Within Boltzmann equation in r2SCAN, RaPt2O4 (Pnma) (temperature: 300) is found to have a direction-averaged lattice contribution to the thermal conductivity at room temperature from Boltzmann transport theory at the r2SCAN level of 10.18 W m⁻¹ K⁻¹, a smallest principal value of the lattice thermal conductivity tensor at room temperature calculated with the r²SCAN functional of 3.10 W m⁻¹ K⁻¹, a κL,max/κL,min (r2SCAN, 300 K) of 6.5, a mean relative phonon linewidth at room temperature (r2SCAN) of 0.8 % and a coherence fraction κC/(κP + κC) at room temperature from r2SCAN BTE calculations of 2 %. Within Boltzmann equation in r2SCAN, BaS2 (C2/c) (temperature: 300) is found to have a direction-averaged lattice contribution to the thermal conductivity at room temperature from Boltzmann transport theory at the r2SCAN level of 2.99 W m⁻¹ K⁻¹, a smallest principal value of the lattice thermal conductivity tensor at room temperature calculated with the r²SCAN functional of 2.64 W m⁻¹ K⁻¹, a κL,max/κL,min (r2SCAN, 300 K) of 1.2, a mean relative phonon linewidth at room temperature (r2SCAN) of 2.3 % and a coherence fraction κC/(κP + κC) at room temperature from r2SCAN BTE calculations of 3 %. Within Boltzmann equation in r2SCAN, TmPS (Pnma) (temperature: 300) is found to have a direction-averaged lattice contribution to the thermal conductivity at room temperature from Boltzmann transport theory at the r2SCAN level of 6.60 W m⁻¹ K⁻¹, a smallest principal value of the lattice thermal conductivity tensor at room temperature calculated with the r²SCAN functional of 3.21 W m⁻¹ K⁻¹, a κL,max/κL,min (r2SCAN, 300 K) of 2.7, a mean relative phonon linewidth at room temperature (r2SCAN) of 0.9 % and a coherence fraction κC/(κP + κC) at room temperature from r2SCAN BTE calculations of 3 %. ThCu2P2 (P-3m1) (temperature: 300) was studied in Boltzmann equation in r2SCAN, where its direction-averaged lattice contribution to the thermal conductivity at room temperature from Boltzmann transport theory at the r2SCAN level equals 8.87 W m⁻¹ K⁻¹.